Simulation summary

Mg2CaHgO4 [R3m]
functional: DFT (LDA)
hole effective mass (harmonic mean over directions): 1.321 m0

TiZrPTe2, sheet, +1.2% uniaxial strain in its plane, at right angles to a shortest lattice vector
functional: PW91
work function Φ: 5.07 eV